r2SCAN+rVV10 with HSE06 band edges run on BiI3 (bismuth iodide) (P-31m, trigonal), Cr_Bi defect finished: (0/1-) charge transition level above the VBM = 1.95 eV, (0/1-) charge transition level below the CBM = 0.94 eV
r2SCAN+rVV10 with HSE06 band edges run on ordered AlSb0.5As0.5 (P-4m2, tetragonal), Sb_Al defect finished: (2+/1+) charge transition level above the VBM = 0.44 eV, (2+/1+) charge transition level below the CBM = 0.89 eV, (1+/0) charge transition level above the VBM = 0.89 eV, (1+/0) charge transition level below the CBM = 0.44 eV